First-principles data

The reaction Si3H8(g) + H* → Si2H5* + SiH4(g) (exchange with a surface group; the molecule's Si atom gives one of its own H atoms to the leaving group, and takes the surface's) at a surface Si atom on hydrogen-covered silicon (001) 2×1 surface (2.36 nm² cell) was studied in transition-state theory on HSE06-D3(BJ)//r2SCAN+rVV10 (remark: not checked against measurements), where its lg(k/s⁻¹), adsorbed state → TS, at 800 °C equals 5.4 and its lg(k/s⁻¹), adsorbed state → TS, at 1000 °C equals 6.5.